Within r2SCAN+rVV10, C7H13EuN2O12 (P-1) is found to have a bulk-to-shear modulus ratio of 2.97, a longitudinal wave speed c_L of 4.38 km s⁻¹, a transverse speed of sound of 2.11 km s⁻¹, an average sound velocity of 2.38 km s⁻¹, a Debye temperature θ_D of 340 K and a minimum phonon thermal conductivity of 1.1 W/(m K).

The Mössbauer signal from 121Sb nuclei in NaCdSbTe3 (P2_1/m, monoclinic) was studied in r2SCAN+rVV10, where its Sb isomer shift δ (vs. InSb) equals -6.58 mm/s, its Sb quadrupole coupling constant equals 3.41 mm/s, its EFG V_zz (Sb) equals -7.78 ×10²¹ V/m² and its asymmetry parameter η of the Sb EFG tensor equals 0.05.